Simulation summary

r2SCAN run on PrPdAl intermetallic (space group P-62m) (remark: −2.70 eV on another face) finished: adsorption energy of F by r2SCAN = -2.501 eV